First-principles data

When a (100)-oriented surface of monoclinic Ge1 O8 Sn2 Zn2 [C2/m] (d_slab = 10.4 Å) is calculated with HSE06@PBE, the calculated smallest direct gap is 3.801 eV.